Simulation summary

Crystal & Space group & System & Method & Remark & Result \\
\hline
tetragonal SrAg$_{2}$GaSn & I4mm, no. 107 & neutral strontium vacancy, 25-atom supercell & r2SCAN & - & electronic DOS in a window of about ±0.4 eV centered on the Fermi energy 0.443 states/eV per atom \\
monoclinic SrCa$_{3}$Sn$_{4}$O$_{12}$ & Pm, no. 6 & aluminum substituting for tin (site 2 of 2), 1 in every 8 substituted & vdW-DF2 & doubtful: it includes the strain energy of another functional's geometry & ΔE$_{sub}$ -2.08 eV \\